DFT results

GaB5N5As in P1
functional: GFN1-xTB (tight binding)
V/N: 12 A^3/atom

CdZnSeTe in P3m1, (11-20) face, 4.3 Å thin film
functional: revPBE
calculated band gap: 2.8 eV

fcc platinum, substitutional manganese impurity (Mn_Pt), 1 out of 27
functional: PBEsol
near-Fermi-level density of states (DOS, window half-width ≈ 0.4 eV): 1.387 states/eV per atom
spin polarization P close to the Fermi level: 5.14 %
total magnetization of the cell: 4.916 μB
maximum atom-resolved spin moment: 3.662 μB

lautite (CuAsS), (100) face, 11.3 Å thin film
functional: PBE
valence band maximum below the vacuum level: 4.3 eV

WMoO6 in P4mm, neutral vacant oxygen site (Va_O) (next to 1 W), calculated in a cell of 32 atoms
functional: PBEsol
remark: doubtful
total magnetization of the cell: 0.430 μB
maximum atom-resolved spin moment: 0.028 μB

HfTiGeSi3 in C2, neutral boron interstitial (B_i), 36-atom supercell, elemental reference states
functional: PBE
remark: doubtful: it includes the strain energy of another functional's geometry
defect formation enthalpy ΔHf: 0.8 eV

AlSnN2Br in I-4m2
functional: PBEsol
lattice constant a: 3.696 angstrom
c: 11.34 angstrom
crystal density: 5.440 g/cm3
avg. NN distance rNN: 2.031 angstrom
minimum interatomic distance: 1.810 angstrom

ferroelectric lithium niobate, titanium replacing niobium (Ti_Nb), 1 out of 8
functional: PBEsol
lattice constant a: 5.125 angstrom
c: 13.80 angstrom
average distance from the impurity site to the 6 nearest atoms: 1.974 angstrom
ΔV/V (per-atom volumes): -0.519 %